r2SCAN meta-GGA predicts that an interstitial Ge atom in amorphous hydrogenated silicon carbonitride, a-SiCN:H, containing 39 at.% H (charge state q = 0, lowest-energy site per supercell, averaged over supercells) (remark: this method missed its lab check; the glass is a bond-switching model) has a distance from Ge to its nearest atom of 1.77 Å.

r2SCAN meta-GGA predicts that germanium interstitial in amorphous SiO2 (charge state q = +2, lowest-energy site per supercell, averaged over supercells) (remark: this method missed its lab check; a learned potential made the glass) has a distance from Ge to its nearest atom of 1.82 Å.

r2SCAN meta-GGA gives Ge replacing Ga at an edge-type threading dislocation with an a-type Burgers vector in GaN in #186 (Burgers vector 1/3⟨11-20⟩, line along [0001], glide plane (1-100), core structure: 5/7 ring, one defect per 10.4 Å of line) a distance from Ge to its nearest atom (at the core, charge +1) of 1.85 Å, a Löwdin charge of Ge (at the core, charge +1) of 0.87 e, a distance of its best site from the core's centre (charge +1) of 1.1 Å and an excess Voronoi volume of its best site in the clean core (charge +1) of 13.2 %.

DFT (PBEsol) gives Ge_Mo at the 1/2⟨111⟩ edge dislocation in Mo in #229 (b = 1/2⟨111⟩, ξ ∥ ⟨112⟩, (110) glide plane, defect repeated periodically every 7.7 Å along the line) a distance from Ge to its nearest atom (at the core) of 2.47 Å, a Löwdin charge of Ge (at the core) of -0.47 e, a distance of its best site from the core's centre of 0.7 Å and an excess Voronoi volume of its best site in the clean core of -3.3 %.